Calculated properties

As on Ga's site with added H near the interface of Al2O3 on As-terminated In0.5Ga0.5As(001), 5.5 Å deep in In0.5Ga0.5As, interface 1, top As-terminated In0.5Ga0.5As(001)/Al2O3 interface | DFT-r2SCAN (remark: one site in one model; shallow levels aren't counted; the passivant doesn't stay bonded at the defect) | equilibrium defect charge state across the full band gap of In0.5Ga0.5As 1 e